Calculated properties

r2SCAN+rVV10 gives Sc2N (space group I41/amd) (remark: doubtful: it includes the strain energy of another functional's geometry) an energy relative to the P63mc structure of 9.88 meV/atom.